Task: estimate the LC-ωPBE-D3(BJ)/SMD//B3LYP-D4 with no outer waters result for the complex formation equilibrium C3H3NS + [Ni(H2O)6]²⁺ ⇌ [Ni(C3H3NS)(H2O)5]²⁺ + H2O in aqueous medium (ligand, in any protonation state: thiazole) (remark: the same calculation in ωB97M-V/SMD missed its lab check; the method's mean absolute error on like measurements is 8.8 log units).
Answer: log10 of the association constant at 25 °C 4.1

Task: estimate the r²SCAN-D4/SMD//B3LYP-D4 with 12 explicit outer waters result for the reaction [Co(C2H7NO)(H2O)4]²⁺ + C2H7NO ⇌ [Co(C2H7NO)2(H2O)2]²⁺ + 2 H2O in aqueous solution (ligand, in any protonation state: ethanolamine) (remark: the same calculation in ωB97M-V/SMD missed its lab check; the method's mean absolute error on like measurements is 1.9 log units).
Answer: log10 of the association constant at 25 °C 5.3

Q: What does r²SCAN-D4/SMD//B3LYP-D4 with no outer waters give for [Ru(H2O)6]³⁺(aq) + C6H8N3O2⁻(aq) ⇌ [Ru(C6H8N3O2)(H2O)3]²⁺(aq) + 3 H2O (ligand, in any protonation state: L-histidinate) (remark: the same calculation in ωB97M-V/SMD missed its lab check; the method's mean absolute error on like measurements is 8.8 log units)?
A: The log10 of the association constant at 25 °C is 45.2.

Q: What does LC-ωPBE-D3(BJ)/SMD//B3LYP-D4 with no outer waters give for [Fe(H2O)6]³⁺(aq) + NO3⁻(aq) ⇌ [Fe(NO3)(H2O)5]²⁺(aq) + H2O (ligand, in any protonation state: nitrate) (remark: the same calculation in ωB97M-V/SMD missed its lab check; the method's mean absolute error on like measurements is 8.8 log units)?
A: The log10 of the association constant at 25 °C is 3.7.

Q: What does r²SCAN-D4/SMD//B3LYP-D4 with 12 explicit outer waters give for the aqueous-phase ligand exchange equilibrium [Cr(H2O)6]³⁺ + C3H4N2 ⇄ [Cr(C3H4N2)(H2O)5]³⁺ + H2O (ligand, in any protonation state: pyrazole) (remark: the same calculation in ωB97M-V/SMD missed its lab check; the method's mean absolute error on like measurements is 1.9 log units)?
A: The log10 of the association constant at 25 °C is 3.6.

Q: What does PBE0-D3(BJ)/SMD//B3LYP-D4 with 12 explicit outer waters give for the aqueous equilibrium [Ru(H2O)6]³⁺ + HO2⁻ ⇌ [Ru(HO2)(H2O)5]²⁺ + H2O (ligand, in any protonation state: peroxide) (remark: the same calculation in ωB97M-V/SMD missed its lab check; the method's mean absolute error on like measurements is 2.2 log units)?
A: The log10 of the association constant at 25 °C is 14.0.

Task: estimate the ωB97M-V/SMD//B3LYP-D4 with 12 explicit outer waters plus a DLPNO-CCSD(T) correction found without them result for the aqueous equilibrium [In(H2O)6]³⁺ + CH3S⁻ ⇌ [In(CH3S)(H2O)5]²⁺ + H2O (ligand, in any protonation state: methanethiolate) (remark: the same calculation in ωB97M-V/SMD missed its lab check; the method's mean absolute error on like measurements is 2.3 log units; a structure keeps a stray imaginary mode).
Answer: log10 of the association constant at 25 °C 12.3

Task: estimate the r²SCAN-D4/SMD//B3LYP-D4 with no outer waters result for the aqueous equilibrium [Ru(NH3)4(H2O)2]²⁺ + NH3 ⇌ [Ru(NH3)5(H2O)]²⁺ + H2O (remark: the same calculation in ωB97M-V/SMD missed its lab check; the method's mean absolute error on like measurements is 8.8 log units).
Answer: log10 of the association constant at 25 °C 6.9

Task: estimate the LC-ωPBE-D3(BJ)/SMD//B3LYP-D4 with no outer waters result for the aqueous equilibrium [Cu(C2H8N2)(H2O)3]²⁺ + C2H8N2 ⇌ [Cu(C2H8N2)2(H2O)2]²⁺ + H2O (ligand, in any protonation state: ethylenediamine) (remark: the same calculation in ωB97M-V/SMD missed its lab check; the method's mean absolute error on like measurements is 8.8 log units).
Answer: log10 of the association constant at 25 °C 17.3

Q: What does ωB97M-V/C-PCM//B3LYP-D4 with no outer waters give for the binding of C3H2O4²⁻ to [Cu(H2O)4]⁺ in water to give [Cu(C3H2O4)(H2O)2]⁻ and 2 H2O (ligand, in any protonation state: malonate) (remark: the same calculation in ωB97M-V/SMD missed its lab check)?
A: The log10 of the association constant at 25 °C is 10.4.

Q: What does ωB97M-V/SMD//B3LYP-D4 with no outer waters give for the aqueous conversion of [Au(H2O)2]⁺ and NH2OH into [Au(NH2OH)(H2O)]⁺ and H2O (ligand, in any protonation state: hydroxylamine) (remark: this method missed its lab check; the method's mean absolute error on like measurements is 8.1 log units)?
A: The log10 of the association constant at 25 °C is 10.1 and the standard Gibbs free energy of reaction at 25 °C is -57.6 kJ mol⁻¹.

Q: What does ωB97M-V/C-PCM//B3LYP-D4 with no outer waters give for the complexation reaction [Al(H2O)6]³⁺ + C4H4O6²⁻ = [Al(C4H4O6)(H2O)4]⁺ + 2 H2O in water (ligand, in any protonation state: L-tartrate) (remark: the same calculation in ωB97M-V/SMD missed its lab check)?
A: The log10 of the association constant at 25 °C is 31.7.

Q: What does ωB97M-V/SMD//B3LYP-D4 with 12 explicit outer waters give for the aqueous equilibrium [Ga(H2O)6]³⁺ + C10H12N2O8⁴⁻ ⇌ [Ga(C10H12N2O8)]⁻ + 6 H2O (ligand, in any protonation state: ethylenediaminetetraacetate) (remark: this method missed its lab check; the method's mean absolute error on like measurements is 1.8 log units; a structure keeps a stray imaginary mode)?
A: The log10 of the association constant at 25 °C is 37.8 and the standard Gibbs free energy of reaction at 25 °C is -215.8 kJ mol⁻¹.

Q: What does ωB97M-V/SMD//B3LYP-D4 with 12 explicit outer waters give for the complexation equilibrium [Pd(H2O)4]²⁺ + CH2N5⁻ ⇌ [Pd(CH3N5)(OH)(H2O)2]⁺ + H2O in water (ligand, in any protonation state: 5-aminotetrazolate) (remark: this method missed its lab check; the method's mean absolute error on like measurements is 1.8 log units; a structure keeps a stray imaginary mode)?
A: The log10 of the association constant at 25 °C is 8.6 and the standard Gibbs free energy of reaction at 25 °C is -49.3 kJ mol⁻¹.

Task: estimate the ωB97M-V/SMD//B3LYP-D4 with 12 explicit outer waters plus a DLPNO-CCSD(T) correction found without them result for the reaction [Cu(CH2N5)(H2O)] + CH2N5⁻ ⇌ [Cu(CH2N5)2]⁻ + H2O in aqueous solution (ligand, in any protonation state: 5-aminotetrazolate) (remark: the same calculation in ωB97M-V/SMD missed its lab check; the method's mean absolute error on like measurements is 2.3 log units).
Answer: log10 of the association constant at 25 °C 7.5

Task: estimate the ωB97M-V/SMD//B3LYP-D4 with no outer waters result for the aqueous equilibrium [CoCl2(H2O)4] + Cl⁻ ⇌ [CoCl3(H2O)3]⁻ + H2O (remark: this method missed its lab check; the method's mean absolute error on like measurements is 8.1 log units).
Answer: log10 of the association constant at 25 °C 4.1 and standard Gibbs free energy of reaction at 25 °C -23.6 kJ mol⁻¹

Q: What does LC-ωPBE-D3(BJ)/SMD//B3LYP-D4 with no outer waters give for the aqueous equilibrium [In(SO4)(H2O)5]⁺ + SO4²⁻ ⇌ [In(SO4)2(H2O)4]⁻ + H2O (ligand, in any protonation state: sulfate) (remark: the same calculation in ωB97M-V/SMD missed its lab check; the method's mean absolute error on like measurements is 8.8 log units)?
A: The log10 of the association constant at 25 °C is 12.8.

Task: estimate the PBE0-D3(BJ)/SMD//B3LYP-D4 with 12 explicit outer waters result for [Zn(H2O)6]²⁺ + C4H4O6²⁻ = [Zn(C4H4O6)(H2O)5] + H2O (aqueous) (ligand, in any protonation state: L-tartrate) (remark: the same calculation in ωB97M-V/SMD missed its lab check; the method's mean absolute error on like measurements is 2.2 log units).
Answer: log10 of the association constant at 25 °C 6.5

Task: estimate the PBE0-D3(BJ)/SMD//B3LYP-D4 with no outer waters result for [Au(H2O)4]³⁺(aq) + C2H2N3⁻(aq) ⇌ [Au(C2H3N3)(OH)(H2O)2]²⁺(aq) + H2O (ligand, in any protonation state: 1,2,4-triazole) (remark: the same calculation in ωB97M-V/SMD missed its lab check; the method's mean absolute error on like measurements is 8.8 log units).
Answer: log10 of the association constant at 25 °C 48.7

Q: What does ωB97M-V/SMD//B3LYP-D4 with no outer waters give for the anation of aqueous [HfCl4(H2O)2] by Cl⁻ to give [HfCl5(H2O)]⁻ and H2O (remark: this method missed its lab check; the method's mean absolute error on like measurements is 8.1 log units)?
A: The log10 of the association constant at 25 °C is 7.1 and the standard Gibbs free energy of reaction at 25 °C is -40.7 kJ mol⁻¹.

Task: estimate the r²SCAN-D4/SMD//B3LYP-D4 with 12 explicit outer waters result for the complexation equilibrium [Ni(H2O)6]²⁺ + C6H5O⁻ ⇌ [Ni(C6H5O)(H2O)5]⁺ + H2O in water (ligand, in any protonation state: phenolate) (remark: the same calculation in ωB97M-V/SMD missed its lab check; the method's mean absolute error on like measurements is 1.9 log units).
Answer: log10 of the association constant at 25 °C 4.7

Q: What does ωB97M-V/C-PCM//B3LYP-D4 with no outer waters give for the complexation equilibrium [Co(H2O)6]²⁺ + Br⁻ ⇌ [CoBr(H2O)5]⁺ + H2O in water (remark: the same calculation in ωB97M-V/SMD missed its lab check)?
A: The log10 of the association constant at 25 °C is 4.4.

Task: estimate the LC-ωPBE-D3(BJ)/SMD//B3LYP-D4 with no outer waters result for the aqueous equilibrium [Zn(H2O)6]²⁺ + CH4N2O ⇌ [Zn(CH4N2O)(H2O)5]²⁺ + H2O (ligand, in any protonation state: urea) (remark: the same calculation in ωB97M-V/SMD missed its lab check; the method's mean absolute error on like measurements is 8.8 log units).
Answer: log10 of the association constant at 25 °C 0.4

Task: estimate the LC-ωPBE-D3(BJ)/SMD//B3LYP-D4 with no outer waters result for the reaction [Cu(H2O)6]²⁺ + C2H7NO ⇌ [Cu(C2H7NO)(H2O)4]²⁺ + 2 H2O in aqueous solution (ligand, in any protonation state: ethanolamine) (remark: the same calculation in ωB97M-V/SMD missed its lab check; the method's mean absolute error on like measurements is 8.8 log units).
Answer: log10 of the association constant at 25 °C 12.5